Simulation summary

| crystal | system | theory | remark | net Rh GPC at 300 °C [atoms/nm²] |
|---|---|---|---|---|
| thermal atomic layer deposition of Rh on Rh(111) from Rh(acac)(CO)2 and HCHO, with the metal precursor dosed first | doses: 10 Pa for 2 s then 100 Pa for 10 s, with 5 s purges, acac: acetylacetonate | a mean-field microkinetic model on RPBE//rev-vdW-DF2 (worse than guessing on published processes) | this model missed its lab check; the model has no sink for the precursor's carbon, so any that stays limits growth; saturation is unsure, as dense layers rebuild the surface; no growth of Rh, with solid C favoured; that may be false, as this functional puts deposition too far uphill | 0.0054 |